First-principles data

Formula, Space group, Case, Functional, Result
Ge1 Si6 Sn1, "Amm2, no. 38", "neutral germanium vacancy defect (Vac_Ge), supercell size: 64 atoms", mBEEF, computed HOMO-LUMO gap 0.000 eV
Al1 Ta1 Ti1, -, "(10-10)-oriented film, about 8 Å thick, with indium in place of the outermost aluminum", r²SCAN, E_vac − E_F 4.2 eV
Al3 As7 Ga5 Sb1, "Pm, no. 6", "indium-on-aluminum substitution (In_Al) (site 1 of 3), 1 out of 6", PET-MAD-S 1.6 (machine-learned potential), substitution energy E_sub 0.6 eV
As2 Hf6 V1, "P31m, no. 157", "niobium-on-hafnium substitution (Nb_Hf) (12-fold site), 1 out of 18", r²SCAN, substitution energy E_sub -0.1 eV
Ge1 La2 Rh3, "R-3m, no. 166", "neutral lanthanum vacancy defect (Vac_La), 24-atom simulation cell, with respect to the elemental phases", r²SCAN, ΔE_f 1.5 eV
Ag2HgGeS3Te, Cm, -, PBEsol, heat of formation -0.2 eV per atom
Pt5 W1(100) surface, "Cmmm, no. 65", 3.9 Å thick layer, r2SCAN+SOC, E_vac − E_F 5.4 eV
Ca6 Pd5, "C2/m, no. 12", "platinum-on-palladium substitution (Pt_Pd) (site 1 of 3), 1 out of 15", PBEsol, substitution energy E_sub -0.6 eV